Simulation summary

At the HSE06 level, a sheet of TaWReS6 shows an ionization potential (IP) of 6.16 eV. At the HSE06 level, AsAuEu (11-20) in P6<sub>3</sub>/mmc, hexagonal (4.4 Å thick) shows an ionization potential (IP) of 4.16 eV. At the HSEsol level, a freestanding sheet of BrPoSc in Pmmn, orthorhombic (1-layer slab) shows an ionization potential (IP) of 5.05 eV. According to LDA, CdHg<sub>3</sub>Te<sub>4</sub> (11-20) in R3m, rhombohedral (4.6 Å thick) has an ionization potential (IP) of 5.34 eV. At the r2SCAN level, the (001) surface of CsLiCu2Br4 in I222 (13.5 Å film) shows an ionization potential (IP) of 5.43 eV. According to vdW-DF2, Cs<sub>2</sub>F<sub>6</sub>RbSc (110) in Fm-3m, cubic (13.2 Å thick) has an ionization potential (IP) of 7.48 eV. According to HSE06, a freestanding sheet of AlB<sub>2</sub>N<sub>3</sub> in P6<sub>3</sub>/mcm, hexagonal (thickness of 3 layers) has an ionization potential (IP) of 6.06 eV. According to HSE06, silver sulfite (001) in P2<sub>1</sub>/c, monoclinic (14.1 Å thick) has an ionization potential (IP) of 6.68 eV. At the rVV10 level, a freestanding sheet of antimony phosphide in R3m, rhombohedral (1-layer slab) (remark: doubtful) shows an ionization potential (IP) of 5.31 eV. At the HISS level, a freestanding sheet of I<sub>4</sub>TiZr shows an ionization potential (IP) of 4.42 eV. At the N12-SX level, AlAs<sub>5</sub>In<sub>4</sub> (100) in I-4, tetragonal (9.5 Å thick) shows an ionization potential (IP) of 4.74 eV. At the LDA level, a freestanding sheet of scandium(III) selenide in R-3m, rhombohedral (thickness of 2 layers) shows an ionization potential (IP) of 6.43 eV. According to r2SCAN, zinc silicate (101) in I-42m, tetragonal (12.1 Å thick) has an ionization potential (IP) of 7.39 eV. According to PBEsol, Cd<sub>2</sub>SeTe<sub>2</sub>Zn (100) in Cmc2<sub>1</sub>, orthorhombic (19.8 Å thick) has an ionization potential (IP) of 5.33 eV. At the r²SCAN+D3(BJ)+SOC level, a freestanding sheet of ClHgTe in P-1, triclinic (1-layer slab) shows an ionization potential (IP) of 5.59 eV. At the r²SCAN+D3(BJ)-ATM level, BiCa<sub>2</sub>F (100) in P2<sub>1</sub>/c, monoclinic (8.8 Å thick) shows an ionization potential (IP) of 3.16 eV.